Calculated properties

Crystal	Symmetry	Case	Theory	Remark	Isotropic hyperfine parameter a for zirconium-91 [MHz]
HfZrO4 (HZO)	Pc	complex of a Sc dopant on a Hf site and an O monovacancy, polar orthorhombic phase, Hf and Zr in alternate (001) planes, charge 0, spin 1/2, on the O site with 2 Hf and 1 Zr at a mean 2.11 Å, about C1 symmetry, nucleus: Zr with 6 O at 2.02 to 2.22 Å, with the most spin	r2SCAN on HSE06 geometries	the isotropic part is numerically unsure by about 3 MHz; the isotropic part lacks core polarization; in a test radical the isotropic part was over 25% off the all-electron value	-68.0